Simulation summary

1. PbFe2HfO6 [Amm2], H substituting for O (next to 1 Fe and 1 Hf), 5.56% H: DFT-r2SCAN (remark: not the ground state) total magnetic moment per cell 29 Bohr magnetons, max. atomic spin moment ms 3.827 Bohr magnetons